Calculated properties

PBE0-D3(BJ)/SMD//B3LYP-D4 gives the aqueous cleavage of the Si-N bond of Si(NH2)2(OH)-N(SiH3)2 (a cluster model of silicon nitride) by F⁻ with NH4⁺ (3 further explicit waters, etchant at 1 mol/L, its parts already together, an alternative to the lowest path found, associative path) (remark: this method missed its lab check; ωB97M-V's Si-N barriers are far below those from measured etch rates) a Gibbs free energy of activation ΔG‡ at 25 °C for the greatest climb from the reactants or any previously reached minimum of 83.8 kJ/mol.
r2SCAN with a full core hole gives an O atom (neighbours Ga at 1.81 Å (which has 4 O), Zn at 1.97 Å (4 O), Zn at 2.04 Å (5 O)) in a-InGaZnO4 cooled at a rate of 3 × 10¹² K/s (pristine, quenched model 6, 1 eV broadening, energies calibrated against the measured ZnO peak) (remark: such values missed their lab check; a learned potential made the glass) a rising-edge energy at 0.25 Mb in the O K-edge absorption spectrum of 531.72 eV, a spectral centroid Ec of the oxygen K-edge absorption in the range 528 to 548 eV of 538.40 eV, an energy position of peak 1 of 2 in the O K-edge X-ray absorption near-edge structure of 534.0 eV and an energy of the 2nd of 2 peaks in the O K-edge XANES of 541.0 eV.
DD-r2SCAN predicts that a gallium–chlorine defect pair (Ga_Al–Cl_O) in alpha-Al2O3 (minimum-energy configuration at every charge state) (remark: not checked against measurements) has a V_rel (q = +1, EF = VBM) of 13.9 Å^3, a charge-state +1 relaxation volume, Fermi level pinned to the conduction band edge of 22.0 Å^3, a dΔE_f/dε for (001) in-plane biaxial strain (positive in tension), q = +1, εF = 0 at the VBM of -291 meV/%, a lowest slope of formation energy vs. tensile strain among defect orientations, uniaxial stress along [100], charge +1, Fermi level at the valence band maximum of -122 meV/% and a max ∂E_form/∂ε for [100] uniaxial stress, tension positive, maximum taken over orientations, charge state q = +1, εF = VBM of -92 meV/%.
rev-vdW-DF2 predicts that CH3CH(CH3)OH(a) → CH3CH(CH2)OH(a) + H(a) on the Mo(110) surface with a preadsorbed bromine density of 5.3 atoms/nm² (surface cell area 1.12 nm²) (remark: this method missed its lab check on clean surfaces' barriers) has a transition-state energy relative to that on the clean surface, both referenced to the gas phase of 0.46 eV.
optB88-vdW//rev-vdW-DF2 predicts that AlH(CH3)2* dissociation into Al(CH3)2* and H* on Al-terminated RuAl(100) with 5.6 preadsorbed Cl atoms per nm² (surface cell area 1.07 nm²) (remark: the same calculation in rev-vdW-DF2 missed its lab check on clean surfaces' barriers; the barrier may be too high, as the path starts above the reactants' lowest state; the search may have missed a lower arrangement of the layer) has an activation barrier relative to the adsorbed reactant of 0.85 eV, a reverse activation barrier from the separately adsorbed products of 0.86 eV, a transition-state energy referenced to the vapor-phase reactant of -1.43 eV and a transition-state energy relative to that on the clean surface, both referenced to the gas phase of -0.50 eV.
HSE06 + one-dimensional multiphonon theory gives a vacancy–calcium defect pair (V_Al–Ca_Al) in wurtzite AlN (space group P63mc, hexagonal) (total magnetic moment 1 μB for q = +1 and 0 μB for q = 0) (remark: the same atoms are lower as another defect; the carrier moves to other atoms on the way, and a lower barrier may exist; such values missed their lab check badly, and real capture can be far faster) a hole capture cross-section σp at 300 K via direct multiphonon emission, defect charge q = 0 before capture of 1.6e-19 cm², a hole capture cross-section σp at 150 K via direct multiphonon emission, defect charge q = 0 before capture of 1.8e-19 cm², a hole capture cross-section σp at 450 K via direct multiphonon emission, defect charge q = 0 before capture of 1.8e-19 cm², a Cp (300 K, direct multiphonon capture, defect charge q = 0 before capture) of 1.5e-12 cm³/s and an Ea of the hole-capture cross-section σp(T) around 300 K (initial charge state q = 0) of 0.00 eV.
r2SCAN+rVV10//rev-vdW-DF2 gives solid Ti(C12H14NO)2(NMe2)2 (C12H14NO has SMILES CC([O-])=CC(C)=Nc1ccc(C)cc1) (molecular crystal, space group P21/c, 4 formula units per primitive cell, hypothetical packing copied from the Hf analogue) (remark: the same calculation in rev-vdW-DF2 missed its lab check on differences between like compounds) a vibrationless sublimation energy Δ_subE at 0 K of 166.8 kJ/mol and a ΔH_sub(298 K) estimated as ΔE_static − 2RT of 161.8 kJ/mol.
DD-PBE0 on HSE06 geometries predicts that carbon at the oxygen position (C_O) in A-type La2O3 (charge 0, spin 1, on the O site with 6 La at a mean 2.73 Å, about C2h symmetry, nucleus: La with 6 O at 2.34 to 2.74 Å and 1 C at 2.80 Å, 2.8 Å from the atom with the most spin, mean of 2 alike) (remark: the isotropic part lacks core polarization) has an A_iso(¹³⁹La) of 10.9 MHz and an axial component T of the ¹³⁹La A-tensor (A∥ = a_iso + 2T) of 7.45 MHz.